{"compound": "clean Ru(0001) surface", "system": "reaction [C2H5O]* + Hf(MeCp)2Me(OMe) → Me* + [C2H5O]Hf(MeCp)2(OMe) (Hf(MeCp)2Me(OMe) = methoxo(methyl)bis(methylcyclopentadienyl)hafnium) at a full inhibitor layer of ethanol (bound by EtOH → C2H5O* + ½ H2; 5.7 per nm²), less one molecule per cell,, 1.57 nm² surface unit cell, gas-phase pressure of 10 Pa", "method": "transition-state theory on r²SCAN+rVV10", "remark": "not checked against measurements; an unconfirmed saddle; with estimated vibrations", "log10(A / s⁻¹) for the reaction from the adsorbed state at 250 °C": 10.5, "log10 of the rate constant from the adsorbed state in s⁻¹ at 250 °C": -0.9}
{"compound": "amorphous Al₂O₃ surface bearing 7.2 OH groups per nm²", "system": "reaction O-[C4H12NSi]* + Mo(NtBu)2(NMe2)2 → O-Mo(NtBu)2(NMe2)* + [C4H12NSi]NMe2 (Mo(NtBu)2(NMe2)2 = bis(tert-butylimido)bis(dimethylamido)molybdenum) at a full inhibitor layer of bis(dimethylamino)dimethylsilane (bound by SiMe2(NMe2)2 + H* → SiC4H12N* + C2H7N; 1.8 per nm²), less one molecule per cell,, 1.11 nm² surface unit cell, gas-phase pressure of 10 Pa", "method": "transition-state theory on r²SCAN+rVV10", "remark": "not checked against measurements; an unconfirmed saddle; crowded by its periodic images; one patch of a glass that a learned potential made; other bonds change too; the slab has a lower form; with estimated vibrations", "log10(A / s⁻¹) for the reaction from the adsorbed state at 250 °C": 8.1, "log10 of the rate constant from the adsorbed state in s⁻¹ at 250 °C": -7.1}
{"compound": "clean W(110) surface", "system": "reaction [C2H3O2]* + Mo(cht)(CO)3 → [C2H3O2]Mo(cht)(CO)2* + CO (Mo(cht)(CO)3 = tricarbonyl(cycloheptatriene)molybdenum) at a full inhibitor layer of acetic acid (bound by AcOH → C2H3O2* + ½ H2; 7.4 per nm²), less one molecule per cell,, 1.48 nm² surface unit cell, gas-phase pressure of 10 Pa", "method": "transition-state theory on r²SCAN+rVV10", "remark": "not checked against measurements; a lower path may exist; from a constrained structure, not a true saddle; with estimated vibrations", "log10(A / s⁻¹) for the reaction from the adsorbed state at 250 °C": 9.4, "log10 of the rate constant from the adsorbed state in s⁻¹ at 250 °C": -10.3}
{"compound": "amorphous HfO₂ surface bearing 6.7 OH groups per nm²", "system": "reaction [C4H10N]* + HfCl4 → Cl* + [C4H10N]HfCl3 at a full inhibitor layer of butylamine (bound by BuNH2 + OH* → C4H10N* + H2O; 4.2 per nm²), 1.19 nm² surface unit cell, gas-phase pressure of 10 Pa", "method": "transition-state theory on r²SCAN+rVV10", "remark": "not checked against measurements; one patch of a glass that a learned potential made; with estimated vibrations", "log10(A / s⁻¹) for the reaction from the adsorbed state at 250 °C": 13.1, "log10 of the rate constant from the adsorbed state in s⁻¹ at 250 °C": 4.8}
{"compound": "dehydrated amorphous SiO₂ with 1.4 free OH groups per nm² and strained, exposed Si atoms", "system": "reaction [C6H5N]H* + HfCl4 → [C6H5N]HfCl3* + HCl at a full inhibitor layer of aniline (bound by aniline → C6H6N* + H*; 1.4 per nm²), 1.45 nm² surface unit cell, gas-phase pressure of 10 Pa", "method": "transition-state theory on r²SCAN+rVV10", "remark": "not checked against measurements; from a constrained structure, not a true saddle; one patch of a glass that a learned potential made; the slab has a lower form; with estimated vibrations", "log10(A / s⁻¹) for the reaction from the adsorbed state at 250 °C": 13.1, "log10 of the rate constant from the adsorbed state in s⁻¹ at 250 °C": -2.2}
{"compound": "clean Cu(111) surface", "system": "reaction HfCl4 → HfCl3* + Cl* at a full inhibitor layer of hexafluoroacetylacetone (enol) (bound by Hhfac → C5HO2F6* + ½ H2; 2.7 per nm²), 1.48 nm² surface unit cell, gas-phase pressure of 10 Pa", "method": "transition-state theory on r²SCAN+rVV10", "remark": "not checked against measurements; from a constrained structure, not a true saddle; the inhibitors move aside, over an unknown barrier; the top may be a constrained point on the way into the layer; with estimated vibrations", "log10(A / s⁻¹) for the reaction from the adsorbed state at 250 °C": 14.0, "log10 of the rate constant from the adsorbed state in s⁻¹ at 250 °C": 7.4}
{"compound": "TiN (100), bare", "system": "reaction Ru(PhEt)(Et-chd) → Ru(PhEt)* + Et-chd* (Ru(PhEt)(Et-chd) = (1-ethyl-1,4-cyclohexadiene)(ethylbenzene)ruthenium) at a full inhibitor layer of butylphosphonic acid (bound by BuPO3H2 → PC4H10O3* + ½ H2; 5.6 per nm²), 1.78 nm² surface unit cell, gas-phase pressure of 10 Pa", "method": "transition-state theory on r²SCAN+rVV10", "remark": "not checked against measurements; a structure isn't fully relaxed; a surface atom is drawn up, over an unknown barrier; from a constrained structure, not a true saddle; its electronic state is in doubt; with estimated vibrations", "log10(A / s⁻¹) for the reaction from the adsorbed state at 250 °C": 13.9, "log10 of the rate constant from the adsorbed state in s⁻¹ at 250 °C": -90.3}
{"compound": "clean Mo(110) surface", "system": "reaction [C5H14NSi]* + Mo(MeCp)(CO)2(NO) → MeCp* + [C5H14NSi]Mo(CO)2(NO)* (Mo(MeCp)(CO)2(NO) = dicarbonyl(methylcyclopentadienyl)(nitrosyl)molybdenum) at a full inhibitor layer of (dimethylamino)trimethylsilane (bound by SiMe3(NMe2) → SiC5H14N* + ½ H2; 2.0 per nm²), 1.54 nm² surface unit cell, gas-phase pressure of 10 Pa", "method": "transition-state theory on r²SCAN+rVV10", "remark": "not checked against measurements; from a constrained structure, not a true saddle; with estimated vibrations", "log10(A / s⁻¹) for the reaction from the adsorbed state at 250 °C": 9.3, "log10 of the rate constant from the adsorbed state in s⁻¹ at 250 °C": -11.7}
{"compound": "hydroxylated m-ZrO₂(1̄11), bridging OH coverage 4.5 nm⁻²", "system": "reaction Hacac → acac* + H* (by O-H scission; Hacac = acetylacetone (enol)), 1.33 nm² surface unit cell, gas-phase pressure of 10 Pa", "method": "transition-state theory on r²SCAN+rVV10", "remark": "this method missed its lab check on sticking probabilities; a lower path may exist", "log10(A / s⁻¹) for the reaction from the adsorbed state at 250 °C": 12.8, "log10 of the rate constant from the adsorbed state in s⁻¹ at 250 °C": 12.1}
{"compound": "amorphous TiO₂ surface bearing 4.1 OH groups per nm²", "system": "reaction O-H* + HfCl4 → O-HfCl3* + HCl at a full inhibitor layer of aniline (bound by aniline + OH* → C6H6N* + H2O; 2.7 per nm²), 1.46 nm² surface unit cell, gas-phase pressure of 10 Pa", "method": "transition-state theory on r²SCAN+rVV10", "remark": "not checked against measurements; from a constrained structure, not a true saddle; one patch of a glass that a learned potential made; with estimated vibrations", "log10(A / s⁻¹) for the reaction from the adsorbed state at 250 °C": 13.1, "log10 of the reactive sticking coefficient at 250 °C": 0.0}
{"compound": "2×1-reconstructed Si(100) with both atoms of each dimer terminated by one Cl apiece", "system": "reaction SiHCl3 → SiHCl2* + Cl* (opening one of the surface's Si-Si bonds), 1.18 nm² surface unit cell, gas-phase pressure of 10 Pa", "method": "transition-state theory on r²SCAN+rVV10", "remark": "this method missed its lab check on sticking probabilities; a higher saddle may lie on the way; an unconfirmed saddle; with estimated vibrations", "log10(A / s⁻¹) for the reaction from the adsorbed state at 250 °C": 11.4, "log10 of the rate constant from the adsorbed state in s⁻¹ at 250 °C": -20.6}
{"compound": "a-WO₃ with 4.1 OH/nm² (W native oxide model)", "system": "reaction O-H* + Hf(MeCp)2Me(OMe) → O-Hf(MeCp)2(OMe)* + CH4 (Hf(MeCp)2Me(OMe) = methoxo(methyl)bis(methylcyclopentadienyl)hafnium), 1.46 nm² surface unit cell, gas-phase pressure of 10 Pa", "method": "transition-state theory on r²SCAN+rVV10", "remark": "this method missed its lab check on sticking probabilities; an approximate top, which may be no true saddle; one patch of a glass that a learned potential made", "log10(A / s⁻¹) for the reaction from the adsorbed state at 250 °C": 15.4, "log10 of the rate constant from the adsorbed state in s⁻¹ at 250 °C": 10.5}
{"compound": "β-Si3N4(0001) with 6.0 OH and 6.0 NH per nm²", "system": "reaction O-[C4H12NSi]* + Ru(EtCp)2 → O-Ru(EtCp)* + [C4H12NSi]EtCp (Ru(EtCp)2 = bis(ethylcyclopentadienyl)ruthenium) at a full inhibitor layer of bis(dimethylamino)dimethylsilane (bound by SiMe2(NMe2)2 + H* → SiC4H12N* + C2H7N; 2.0 per nm²), 1.50 nm² cell, gas at 10 Pa", "method": "transition-state theory on r²SCAN+rVV10", "remark": "not checked against measurements; from a constrained structure, not a true saddle; the slab has a lower form; with estimated vibrations", "log10(A / s⁻¹) for the reaction from the adsorbed state at 250 °C": 13.2, "log10 of the rate constant from the adsorbed state in s⁻¹ at 250 °C": -67.4}